HSE06 ΔSCF on r2SCAN geometries gives a pair made of N at the O position and Zn at the Cu position (N_O–Zn_Cu) in cuprous oxide (Pn-3m) (charge 0, atom: Cu with 1 N at 1.82 Å and 1 O at 1.86 Å, 1.8 Å from the defect) (remark: such values missed their lab check, which had only other elements) a core-level Cu 2p binding-energy shift (relative to the perfect crystal) of -0.13 eV. r2SCAN ΔSCF gives a pair made of B at the Ga position and Cu at the Ga position (B_Ga–Cu_Ga) in zinc-blende gallium arsenide (charge -2, atom: Cu with 4 As at 2.36 to 2.38 Å, part of the defect) (remark: such values missed their lab check, which had only other elements; one k-point can split like atoms by about 0.3 eV) a core-level Cu 2p binding-energy shift (relative to Cu on Ga's site at charge -2) of -0.01 eV, an initial-state part of the Cu 2p shift (relative to Cu on Ga's site at charge -2) of -0.03 eV and a final-state (screening) part of the Cu 2p shift (relative to Cu on Ga's site at charge -2) of 0.02 eV.